Within r2SCAN meta-GGA, tetragonal Gd2MoO6 (gadolinium molybdenum oxide) in I4_1/acd, tetragonal is found to have an in-plane (ab) electron effective mass of 2.5 m₀.

Within r2SCAN+rVV10, NaGeP in R3m is found to have an in-plane (ab) electron effective mass of 0.23 m₀ and an electron effective mass along the c axis of 0.60 m₀.

K2InPuBr6 in P21/c was studied in r2SCAN+rVV10, where its effective mass of electrons along the crystallographic b axis equals 10 m₀ and its conduction-band effective mass at 2° from the a axis equals 10 m₀.

KPuGeS3 in P21/m was studied in r2SCAN+rVV10, where its effective mass of electrons along the crystallographic b axis equals 0.68 m₀, its me* along a equals 15 m₀ and its effective electron mass along c* equals 47 m₀.